Calculated properties

According to r2SCAN+rVV10, the reaction SiH2* → SiH* + H* (decomposition of an adsorbed fragment; the group's H moves to a surface Ge atom that is bonded to its site) bridging neighbouring atoms of two dimers in one row (Ge and Ge) on otherwise clean Ge(001)-2×1, strained by −1.5% in its plane (2.48 nm² cell) has a d(H–Ge) at the TS (bond formed) of 1.67 Å, a transition-state interatomic distance of the Si–H bond broken in the reaction of 2.07 Å and a lower bound on the magnitude of the imaginary frequency at the transition state of 547 1/cm.